{"formula": "clean β2(2×4) reconstruction of InAs(001)", "case": "reaction Al(CH3)3(g) → Al(CH3)2* + CH3* (dissociative adsorption; Al(CH3)2 goes to the As atom and CH3 to the In atom) at a threefold atom at the trench's edge and the dimer atom that it bears (bare In and bare As), 2.96 nm² cell", "xc": "transition-state theory on r2SCAN+rVV10", "remark": "this method missed its lab check on barriers", "log10 of the rate of crossing the barrier in s⁻¹ (from the gas at 1 Torr, per free site, 700 °C)": 4.4, "log10 of the rate constant of crossing the barrier in s⁻¹ (from the adsorbed state, 400 °C)": 11.9, "log10 of the rate constant of crossing the barrier in s⁻¹ (from the adsorbed state, 550 °C)": 12.1, "log10 of the rate constant of crossing the barrier in s⁻¹ (from the adsorbed state, 700 °C)": 12.2}
{"formula": "otherwise H-terminated GaN(0001)", "case": "reaction N2H4(g) + CH3* → N2H3* + CH4(g) (exchange with a surface group; the molecule's H atom bonds to the surface group's C atom, and the rest of the molecule stays on the surface) at a surface Ga atom, H on three top atoms in four, a neighbouring Ga bears H, 1.05 nm² cell", "xc": "transition-state theory on ωB97M-V//r2SCAN+rVV10", "remark": "not checked against measurements", "log10 of the rate of crossing the barrier in s⁻¹ (from the gas at 1 Torr, per free site, 700 °C)": 3.9, "log10 of the rate of crossing the barrier in s⁻¹ (from the gas at 1 Torr, per free site, 900 °C)": 3.3, "log10 of the rate of crossing the barrier in s⁻¹ (from the gas at 1 Torr, per free site, 1100 °C)": 3.0, "log10 of the rate constant of crossing the barrier in s⁻¹ (from the adsorbed state, 700 °C)": 5.0, "log10 of the rate constant of crossing the barrier in s⁻¹ (from the adsorbed state, 900 °C)": 6.4, "log10 of the rate constant of crossing the barrier in s⁻¹ (from the adsorbed state, 1100 °C)": 7.4}
{"formula": "Ge(111), with one H on each top Ge atom", "case": "etch step (*Ge)2GeBr2 + HBr(g) → (*Ge)GeBr3 + *GeH (HBr breaking the Ge-Ge back bond; once the site has reacted with 1 HBr), 1.25 nm² cell", "xc": "transition-state theory on r2SCAN+rVV10", "remark": "this method missed its lab check on barriers", "log10 of the rate of crossing the barrier in s⁻¹ (from the gas at 1 Torr, per free site, 25 °C)": -20.0, "log10 of the rate of crossing the barrier in s⁻¹ (from the gas at 1 Torr, per free site, 250 °C)": -10.0, "log10 of the rate of crossing the barrier in s⁻¹ (from the gas at 1 Torr, per free site, 600 °C)": -4.5, "log10 of the rate constant of crossing the barrier in s⁻¹ (from the adsorbed state, 25 °C)": -14.3, "log10 of the rate constant of crossing the barrier in s⁻¹ (from the adsorbed state, 250 °C)": -2.6, "log10 of the rate constant of crossing the barrier in s⁻¹ (from the adsorbed state, 600 °C)": 3.6}
{"formula": "OH-terminated α-cristobalite SiO2(101), 4.9 single SiOH/nm²", "case": "reaction O-WF5* + AlMe3 → O-WMeF4* + AlMe2F (ligand swap with a co-reactant; following O-H* + WF6 → O-WF5* + HF; the grafted W is bonded to one O of the surface), 1.63 nm² cell", "xc": "transition-state theory on HSE06-D3(BJ)//r2SCAN+rVV10 with a ωB97M-V cluster correction", "remark": "not checked against measurements; a higher saddle may lie on the way; a lower path may exist", "log10 of the rate of crossing the barrier in s⁻¹ (from the gas at 1 Torr, per free site, 200 °C)": -1.8, "log10 of the rate of crossing the barrier in s⁻¹ (from the gas at 1 Torr, per free site, 300 °C)": -1.7, "log10 of the rate of crossing the barrier in s⁻¹ (from the gas at 1 Torr, per free site, 400 °C)": -1.6, "log10 of the rate constant of crossing the barrier in s⁻¹ (from the adsorbed state, 100 °C)": -2.4, "log10 of the rate constant of crossing the barrier in s⁻¹ (from the adsorbed state, 200 °C)": 0.6, "log10 of the rate constant of crossing the barrier in s⁻¹ (from the adsorbed state, 300 °C)": 2.5}
{"formula": "Si(111), with one H on each top Si atom", "case": "etch step (*Si)3Si(CH3) + HCl(g) → (*Si)2SiCl(CH3) + *SiH (HCl breaking the Si-Si back bond), 1.15 nm² cell", "xc": "transition-state theory on HSE06-D3(BJ)//r2SCAN+rVV10 with a CCSD(T) cluster correction", "remark": "r2SCAN+rVV10 missed its lab check on barriers; a lower path may exist", "log10 of the rate of crossing the barrier in s⁻¹ (from the gas at 1 Torr, per free site, 25 °C)": -30.0, "log10 of the rate of crossing the barrier in s⁻¹ (from the gas at 1 Torr, per free site, 250 °C)": -15.8, "log10 of the rate of crossing the barrier in s⁻¹ (from the gas at 1 Torr, per free site, 600 °C)": -8.2, "log10 of the rate constant of crossing the barrier in s⁻¹ (from the adsorbed state, 25 °C)": -23.3}
{"formula": "otherwise H-passivated C(111) diamond surface", "case": "reaction NH3(g) → NH2* + H* (dissociative adsorption) at two neighbouring top atoms (bare C and bare C), 0.88 nm² cell", "xc": "transition-state theory on rev-vdW-DF2//r2SCAN+rVV10", "remark": "r2SCAN+rVV10 missed its lab check on barriers; a spin crossing wasn't calculated; a structure isn't fully relaxed; its electronic state is in doubt", "log10 of the rate of crossing the barrier in s⁻¹ (from the gas at 1 Torr, per free site, 700 °C)": 2.9, "log10 of the rate of crossing the barrier in s⁻¹ (from the gas at 1 Torr, per free site, 900 °C)": 3.1, "log10 of the rate of crossing the barrier in s⁻¹ (from the gas at 1 Torr, per free site, 1100 °C)": 3.3}
{"formula": "hydroxylated anatase TiO2(001), with 4.7 terminal OH per nm²", "case": "reaction O-H* + Si2Cl6 → O-Si(SiCl3)Cl2* + HCl (first ligand exchange; SiCl3 = trichlorosilyl), 1.28 nm² cell", "xc": "transition-state theory on HSE06-D3(BJ)//r2SCAN+rVV10", "remark": "r2SCAN+rVV10 missed its lab check on barriers; other bonds change too; the saddle may be that of another motion", "log10 of the rate of crossing the barrier in s⁻¹ (from the gas at 1 Torr, per free site, 100 °C)": 2.5, "log10 of the rate of crossing the barrier in s⁻¹ (from the gas at 1 Torr, per free site, 200 °C)": 1.9, "log10 of the rate of crossing the barrier in s⁻¹ (from the gas at 1 Torr, per free site, 300 °C)": 1.5, "log10 of the rate of crossing the barrier in s⁻¹ (from the gas at 1 Torr, per free site, 400 °C)": 1.3, "log10 of the rate constant of crossing the barrier in s⁻¹ (from an intermediate, 100 °C)": 5.4, "log10 of the rate constant of crossing the barrier in s⁻¹ (from an intermediate, 200 °C)": 7.0}
{"formula": "fluorinated (010)-oriented beta-phase Ga2O3, fluorine areal density 11.6×10¹⁴ cm⁻²", "case": "ligand transfer F* + SiH2Cl2 → Cl* + SiH2FCl, which hands Cl to a top Ga atom (originally bonded to 3 F and 2 O), 1.37 nm² cell", "xc": "transition-state theory on RPBE//r2SCAN+rVV10", "remark": "r2SCAN+rVV10 missed its lab check on barriers; a lower path may exist; the surface is metastable, as it has a lower form", "log10 of the rate of crossing the barrier in s⁻¹ (from the gas at 1 Torr, per free site, 250 °C)": -6.2, "log10 of the rate of crossing the barrier in s⁻¹ (from the gas at 1 Torr, per free site, 350 °C)": -5.2}